DFT results

Formula; Symmetry; System; Theory; Remark; Result
Ni9Si2Ti; P4/mmm; neutral nickel vacancy (site 2 of 4), 48-atom cell; DFT (LDA); -; DOS within ~0.4 eV of EF 0.606 states/eV per atom
Zr3TiN4; I4/mmm; -; r2SCAN+rVV10; -; DOS within ~0.4 eV of EF 0.393 states/eV per atom
LaNiP2V; I-4m2; neutral antisite nickel on the vanadium sublattice, 25-atom cell; HSEsol; -; "DOS within ~0.4 eV of EF 0.322 states/eV per atom; spin polarisation near the Fermi level 31.16 %; cell spin magnetic moment 5.683 Bohr magnetons; largest local magnetic moment (spin contribution) 1.510 Bohr magnetons"
B4YZr; P6/mmm; neutral antisite zirconium on the yttrium sublattice, 24-atom cell; DFT-HSE06; -; DOS within ~0.4 eV of EF 0.155 states/eV per atom
C2Hf4N5Zr3; Cm; sulfur-for-carbon substitution (next to 3 Hf and 3 Zr), 1 in 6; DFT-HSE06; -; DOS within ~0.4 eV of EF 0.251 states/eV per atom
NbPtTaTe6; Cm; -; DFT (LDA); -; DOS within ~0.4 eV of EF 0.319 states/eV per atom
Ag3PdSb4Sr2; P-4m2; neutral palladium vacancy, 40-atom cell; DFT-PBEsol; -; DOS within ~0.4 eV of EF 0.379 states/eV per atom
RuRhNi2Al4; P4/mmm; -; DFT (LDA); -; DOS within ~0.4 eV of EF 0.446 states/eV per atom
D022 vanadium trialuminide; I4/mmm; scandium-for-vanadium substitution, 1 in 9; DFT-PBEsol; -; DOS within ~0.4 eV of EF 0.340 states/eV per atom
Ag3BaIn4; P4/mmm; cesium-for-barium substitution, 1 in 4; DFT-PBEsol; -; DOS within ~0.4 eV of EF 0.428 states/eV per atom
Rh3Zn; I4/mmm; indium-for-zinc substitution, 1 in 8; DFT-PBEsol; -; DOS within ~0.4 eV of EF 0.881 states/eV per atom
AlAsIn3Sb3; P3m1; sulfur-for-arsenic substitution, 1 in 4; DFT-r2SCAN; -; DOS within ~0.4 eV of EF 0.099 states/eV per atom
Ge2Ir2Sr; I4/mmm; ruthenium-for-iridium substitution, 1 in 10; DFT-PBEsol; -; DOS within ~0.4 eV of EF 0.305 states/eV per atom
Pt2SrZn3; P6/mmm; lanthanum-for-strontium substitution, 1 in 6; AM05; -; DOS within ~0.4 eV of EF 0.386 states/eV per atom
CoGeSiZr; R3m; arsenic-for-silicon substitution, 12.5% As; DFT (LDA); -; DOS within ~0.4 eV of EF 0.564 states/eV per atom
InPd4Sr; F-43m; neutral antisite palladium on the strontium sublattice, 24-atom cell; BEEF-vdW; doubtful; DOS within ~0.4 eV of EF 0.708 states/eV per atom